First-principles data

Formula & Case & Theory & Remark & Harmonic wavenumber [cm-1] \\
\hline
amorphous InGaZnO$_4$ slab bearing 6.9 OH per square nanometer of surface & band of the Ga-O stretch of OH bonded to Ga and Ti (one mode per cell) at the reacting site after the step O-H* + TiCl4 → O-TiCl3* + HCl, simulation cell of 1.2 nm² & r2SCAN+rVV10 & such values missed their lab check in r2SCAN+rVV10; one small patch, and a learned potential made the glass; the product may have lower forms & 495 \\